With r2SCAN, we obtain for hexagonal Mg3RuRh2In3 (P-62m, No. 189) a CIELAB lightness L* of 78, a redness (a*) of 2, a b* coordinate in CIELAB colour space of 1 and a C* of 2. Calculations on CuAu2Ga2 (Cmc21) with r2SCAN yield a CIELAB lightness L* of 85, a redness (a*) of 2, a b* coordinate in CIELAB colour space of 1 and a C* of 2. Calculations on monoclinic La6MgCo2 (C2/m, No. 12) with r2SCAN yield a CIELAB lightness L* of 82, a redness (a*) of -1, a b* coordinate in CIELAB colour space of 2 and a C* of 3. With r2SCAN, we obtain for orthorhombic ordered Cu3In0.5Ga0.5 (Pmm2, No. 25) a CIELAB lightness L* of 85, a redness (a*) of 12, a b* coordinate in CIELAB colour space of 28 and a C* of 30. Calculations on tetragonal Sc2WRh9 (P4/mmm, No. 123) with r2SCAN yield a CIELAB lightness L* of 84, a redness (a*) of 0.00, a b* coordinate in CIELAB colour space of 8 and a C* of 8. With r2SCAN, we obtain for Sr2NiPt3Sn4 (P-4m2) a CIELAB lightness L* of 81, a redness (a*) of 0.00, a b* coordinate in CIELAB colour space of 6 and a C* of 6. Calculations on La2Ru2Cu (Immm) with r2SCAN yield a CIELAB lightness L* of 79, a redness (a*) of 0.00, a b* coordinate in CIELAB colour space of -2 and a C* of 2. Calculations on tetragonal ordered Tl2Te0.5Se2.5 (I4/m, No. 87) with r2SCAN+rVV10 yield a CIELAB lightness L* of 85, a redness (a*) of 0.00, a b* coordinate in CIELAB colour space of 7 and a C* of 7. With r2SCAN, we obtain for orthorhombic IrAlSi (Pmn21, No. 31) a CIELAB lightness L* of 71, a redness (a*) of -2, a b* coordinate in CIELAB colour space of 0.00 and a C* of 2. With r2SCAN, we obtain for tetragonal YScP2 (P4/mmm, No. 123) a CIELAB lightness L* of 69, a redness (a*) of 1, a b* coordinate in CIELAB colour space of 1 and a C* of 2. With r2SCAN, we obtain for YFe4Al (F-43m) a CIELAB lightness L* of 79, a redness (a*) of -2, a b* coordinate in CIELAB colour space of 5 and a C* of 5. Calculations on CaLaIr4Ga4 (P4/mmm) with r2SCAN yield a CIELAB lightness L* of 75, a redness (a*) of 1, a b* coordinate in CIELAB colour space of 1 and a C* of 1. With r2SCAN, we obtain for Nb2VB6 (P6/mmm) a CIELAB lightness L* of 84, a redness (a*) of 0.00, a b* coordinate in CIELAB colour space of 11 and a C* of 11. Calculations on monoclinic In3GaBi (P21/m, No. 11) with r2SCAN+rVV10 yield a CIELAB lightness L* of 91, a redness (a*) of 0.00, a b* coordinate in CIELAB colour space of -1 and a C* of 1. Calculations on hexagonal Nb2Fe3Zn (P63/mmc, No. 194) with r2SCAN yield a CIELAB lightness L* of 81, a redness (a*) of 1, a b* coordinate in CIELAB colour space of 0.00 and a C* of 1. Calculations on monoclinic Pd2Au5Zn5 (C2/m, No. 12) with r2SCAN yield a CIELAB lightness L* of 89, a redness (a*) of 1, a b* coordinate in CIELAB colour space of 19 and a C* of 19.